A nanosheet of Al5In3Ga4Te2Se10 was studied in GGA-PBE (remark: doubtful: it includes the strain energy of another functional's geometry), where its formation energy equals -0.57 eV per atom. rhombohedral Si2CGe (R3m, No. 160) was studied in r2SCAN meta-GGA (remark: doubtful: it includes the strain energy of another functional's geometry), where its formation energy equals 0.36 eV per atom. In the lab, BaWO4 (I41/a) shows a formation enthalpy of -407 kcal/mol (298 K). Within GGA-PBE, scheelite-type BaWO4 (I41/a) (remark: doubtful: it includes the strain energy of another functional's geometry) is found to have a formation energy of -2.73 eV per atom. Within SevenNet-l3i5 (machine-learned potential), monoclinic ordered TaWMoAs2.5P0.5 (Cm, No. 8) is found to have a formation energy of -0.30 eV per atom. Within GGA-PBEsol, monoclinic ordered AlAs0.2Sb0.2P0.6 (Pm, No. 6) is found to have a formation energy of -0.42 eV per atom. Within PET-OMat-S+D3(BJ) (machine-learned potential), triclinic YTaBr7Cl (P1, No. 1) is found to have a formation energy of -1.60 eV per atom. Within GGA-PBE, tetragonal ordered Hf0.5Zr0.5Ge0.5Si0.5O4 (I-4, No. 82) (remark: doubtful: it includes the strain energy of another functional's geometry) is found to have a formation energy of -2.77 eV per atom. Hf2Nb2Mo2C5 (Cm) was studied in SevenNet-0 (machine-learned potential), where its formation energy equals -0.57 eV per atom. monoclinic YSc2Al3N6 (Cm, No. 8) was studied in r2SCAN meta-GGA, where its formation energy equals -1.60 eV per atom. trigonal PbSnSSe (P3m1, No. 156) was studied in GGA-PBEsol, where its formation energy equals -0.43 eV per atom. Within GGA-PBE, orthorhombic GaAl5Sb6 (Pmm2, No. 25) is found to have a formation energy of -0.16 eV per atom. In experiments on Fe2MnO4 (Fd-3m), the formation enthalpy is -293.5 kcal/mol (spinel, 298 K, galvanic cell EMF). spinel Fe2MnO4 (Fd-3m) was studied in GGA-PBE (remark: not the ground state; doubtful), where its formation energy equals -1.16 eV per atom. Within GGA-PBE, cubic Ba2SnTiO6 (Fm-3m, No. 225) is found to have a formation energy of -2.62 eV per atom. orthorhombic Pt3NiSi4 (Pmc21, No. 26) was studied in GGA-PBEsol, where its formation energy equals -0.66 eV per atom. In2Ga3AlSb6 (Pm) was studied in GGA-PBEsol (remark: doubtful: it includes the strain energy of another functional's geometry), where its formation energy equals -0.10 eV per atom. A nanosheet of monoclinic ordered W0.5Mo0.5Te2 (Cm, No. 8) (1-layer slab) was studied in GGA-PBE (remark: doubtful: it includes the strain energy of another functional's geometry), where its formation energy equals -0.13 eV per atom. monoclinic ordered Cd0.5Mg0.5MoO4 (P2, No. 3) was studied in r2SCAN meta-GGA (remark: doubtful: it includes the strain energy of another functional's geometry), where its formation energy equals -2.22 eV per atom. monoclinic RbAuCl3 (C2/m, No. 12) was studied in GGA-PBEsol, where its formation energy equals -1.06 eV per atom. cubic ordered Cs0.25K0.75Cl (Im-3m, No. 229) was studied in DFT-LDA, where its formation energy equals -2.09 eV per atom. When NbS2 (phase not stated) is measured, the formation enthalpy is -356 kJ/mol (298.15 K). 3R-NbS2 (R3m) was studied in r²SCAN+D3(BJ), where its formation energy equals -1.28 eV per atom. monoclinic ordered Sn0.75Si0.25S2 (C2, No. 5) was studied in r2SCAN meta-GGA (remark: doubtful: it includes the strain energy of another functional's geometry), where its formation energy equals -0.51 eV per atom. Within GGA-PBE, Pb3ZrSn2O9 (Cm) (remark: doubtful: it includes the strain energy of another functional's geometry) is found to have a formation energy of -1.74 eV per atom. Within DFT-LDA, monoclinic InGa2Se2S (Cm, No. 8) (remark: doubtful: it includes the strain energy of another functional's geometry) is found to have a formation energy of -0.56 eV per atom. Sc3In5BAl3N12 (P31m) was studied in PET-OMat-S (machine-learned potential), where its formation energy equals -0.72 eV per atom.